DFT results

| formula | symmetry | system | functional | mean outward shift of the defect site's first shell of neighbours [Å] | largest shift of a host atom [Å] |
|---|---|---|---|---|---|
| Al₈C₃N₄ | R3̄m | neutral N vacancy defect (Vac_N) (site 2 of 2), 45-atom supercell | PBEsol | 0.106 | 0.167 |
| Mo₂S₃Se | P3m1 | neutral S-on-Se antisite defect (S_Se), 24-atom supercell | PBE+D3(BJ) | -0.020 | 0.020 |
| Ge₁₁Si | P3m1 | neutral Ge vacancy defect (Vac_Ge) (site 6 of 11), 48-atom supercell | PBE | -0.183 | 0.576 |
| WSSe | Pm | neutral Se vacancy defect (Vac_Se) (site 4 of 4), 24-atom supercell | r²SCAN+D3(BJ) | -0.069 | 0.098 |
| W₄S₃Se₅ | P3m1 | neutral W vacancy defect (Vac_W) (site 1 of 4), 36-atom supercell | PBE+D3(BJ) | -0.011 | 0.135 |
| Ga3AlAs4 | P3m1 | neutral Al-on-Ga antisite (site 2 of 3), 32-atom cell | PBE | -0.007 | 0.009 |
| Al₂AsSb | R3m | neutral Sb vacancy defect (Vac_Sb), 28-atom supercell | PBE | -0.292 | 0.629 |
| TaNbCo₆ | Fm3̄m | neutral Ta vacancy defect (Vac_Ta), 32-atom supercell | PBEsol | -0.102 | 0.102 |
| layered LiCoO2 | R-3m | neutral Co vacancy, 28-atom cell | r²SCAN | 0.165 | 0.179 |
| Hf₃Nb₂C₅ | C2/m | neutral Nb vacancy defect (Vac_Nb), 30-atom supercell | r²SCAN | 0.103 | 0.109 |
| WMoSe₄ | P6̄m2 | neutral Se vacancy defect (Vac_Se) (next to 3 Mo), 24-atom supercell | PBE+D3(BJ) | -0.046 | 0.055 |
| LaYP₂O₈ | I4̄m2 | neutral P vacancy defect (Vac_P) (site 2 of 2), 36-atom supercell | r²SCAN | -0.160 | 0.399 |
| alpha-PbO | P4/nmm | neutral O vacancy defect (Vac_O), 32-atom supercell | rev-vdW-DF2 | -0.058 | 0.058 |
| ZrNbC₂ | R3̄m | neutral C vacancy defect (Vac_C), 28-atom supercell | PBE | 0.095 | 0.122 |
| MgCdZnO₃ | Cm | neutral Cd vacancy defect (Vac_Cd) (site 1 of 2), 36-atom supercell | r²SCAN | 0.109 | 0.126 |
| GeSi2N4 | Pm | neutral Ge vacancy (site 2 of 2), 28-atom cell | PBE | 0.010 | 0.159 |
| Ru₂CoNiAl₄ | R3̄m | neutral Ni vacancy defect (Vac_Ni), 32-atom supercell | PBEsol | -0.039 | 0.041 |
| tetragonal SiS₂ | - | neutral S vacancy defect (Vac_S), 24-atom supercell | PBE | -0.346 | 0.519 |
| β-RuP₄ | P1̄ | neutral P vacancy defect (Vac_P) (site 6 of 6), 30-atom supercell | PBE | 0.001 | 0.284 |
| Cu6PtGa | P4/mmm | neutral Cu vacancy (next to 8 Cu and 4 Ga), 32-atom cell | PBE | -0.025 | 0.042 |
| InGa₃B₂P₆ | P3m1 | neutral P vacancy defect (Vac_P) (site 5 of 6), 36-atom supercell | PBEsol | 0.315 | 0.607 |
| Al₂AsPO₈ | P222 | neutral O vacancy defect (Vac_O) (next to 1 Al and 1 As), 24-atom supercell | PBE+D3(BJ) | 0.614 | 1.551 |
| antifluorite Li2S | Fm-3m | neutral Li vacancy, 48-atom cell | r²SCAN | 0.120 | 0.166 |
| MnZnAl4Te8 | P1 | neutral Al vacancy (site 2 of 2), 28-atom cell | PBEsol | -0.285 | 0.502 |
| CdZnO₂ | P3m1 | neutral Cd vacancy defect (Vac_Cd), 36-atom supercell | PBEsol | 0.041 | 0.277 |
| Hf2Zr3N5 | C2/m | neutral Zr vacancy (site 1 of 2), 30-atom cell | PBEsol | 0.076 | 0.105 |
| Mn₂ZnTe₃ | P3̄m1 | neutral Zn-on-Te antisite defect (Zn_Te) (next to 6 Mn), 24-atom supercell | PBEsol | -0.160 | 0.160 |
| CdZn₂Te₃ | P3m1 | neutral Zn-on-Cd antisite defect (Zn_Cd), 24-atom supercell | r²SCAN | -0.136 | 0.174 |
| Ge2SiN4 | Cc | neutral N vacancy (site 3 of 4), 28-atom cell | PBEsol | -0.085 | 0.252 |
| TiMoN2 | Pmm2 | neutral Ti vacancy, 32-atom cell | r²SCAN | 0.105 | 0.163 |
| Li₄CaMgSi₂ | R3m | neutral Ca-on-Li antisite defect (Ca_Li) (next to 3 Li and 3 Si), 32-atom supercell | PBEsol | 0.186 | 0.272 |
| Au3Ag5 | P-6m2 | neutral Ag vacancy (site 1 of 3), 24-atom cell | PBE | -0.036 | 0.041 |